crystal & symmetry & case & functional & remark & result \\
\hline
Mg3CdTe4 & P-43m & Hf on Mg's site, an ordered alloy & DD-RSH-CAM & - & emission FWHM at 300 K for electron capture in charge state +2 0.27 eV \\
Ta(110) at a terrace loading of 4.9 Cl/nm² & - & etch step *TaO + *Cl → TaOCl(g) (the Ta is an adatom, and takes Cl from the terrace), cell area 1.23 nm² & r²SCAN+rVV10 & other bonds change too & ZPE correction to the activation energy 0.00 eV \\
amorphous In-Ga-Zn oxide (In:Ga:Zn = 1:4:1) & - & O atom (bonded to 3 Ga at 1.85 to 1.94 Å), defect-free, quenched sample 5 & HSE06 on r²SCAN geometries & such values missed their lab check; a learned potential made the glass & ¹⁷O quadrupolar coupling constant C_Q 4.23 MHz \\
monoclinic ZrO2 & - & complex of interstitial O and Hf incorporated on the Zr sublattice (O_i–Hf_Zr), charge +1, spin 1/2, about C1 symmetry, nucleus: Zr with 7 O at 2.07 to 2.27 Å, 3.23 Å from the atom with the most spin & DFT-HSE06 & this charge is never the stable one; the isotropic part is numerically unsure by about 3 MHz; the isotropic part lacks core polarization & smallest-magnitude principal value of the ⁹¹Zr hyperfine tensor 2.41 MHz; ⁹¹Zr principal hyperfine coupling constant of intermediate magnitude 3.43 MHz; largest-magnitude principal value of the ⁹¹Zr hyperfine tensor 3.53 MHz \\
amorphous Ga-Zn mixed oxide with a molar Ga-to-Zn ratio of 1:1 & - & Ga atom (bonded to 4 O; to 5 O without the defect; 1.91 Å from the defect) at an O vacancy (charge 0; the missing O was bonded to 1 Ga and 3 Zn; nearest metals Zn at 1.5 Å, Zn at 1.6 Å, Zn at 1.9 Å, Ga at 1.9 Å and Zn at 3.7 Å) & LAK on r²SCAN geometries & such values missed their lab check; a learned potential made the glass & quadrupole interaction constant C_Q of the ⁷¹Ga nucleus 14.6 MHz \\
bilayer of a-Al2O3 on top of a-InGaZnO4 & - & added Cl atom (bonded to 2 Ga at 2.55 to 2.62 Å and 1 In at 2.58 Å; 2.0 Å into the amorphous InGaZnO4 from the interface) at an O vacancy with added 2 Cl (charge 0; 0.4 Å into the amorphous InGaZnO4 from the interface) in a stack & r²SCAN ΔSCF on HSE06 geometries & atoms' shifts narrowly missed their lab check; one small model of the interface; includes a wider rearrangement of the stack & Cl 2p3/2 peak position (binding energy, amorphous InGaZnO4 VBM at zero, calibrated to one experimental peak) 196.74 eV \\
amorphous In-Zn mixed oxide with a molar In-to-Zn ratio of 1:2 & - & O atom (bonded to 3 In and 1 Zn; 3.54 Å from the defect) at interstitial H (charge -1; as a hydroxyl; nearest metals Zn at 2.2 Å, Zn at 2.4 Å, Zn at 2.5 Å, In at 2.7 Å and In at 2.7 Å) & DFT-r2SCAN & such values missed their lab check; a learned potential made the glass; metals trap two of the electrons, and in HSE06 such forms are almost never as stable as charge +1; includes a lasting rearrangement of the glass; the sign means little, as η is near 1 & ¹⁷O quadrupolar coupling constant C_Q 1.85 MHz; EFG tensor asymmetry 0.99 \\
an adatom of Cl on free-standing monolayer SnO & - & - & r²SCAN+rVV10 & - & most stable charge state for EF at midgap -1 e \\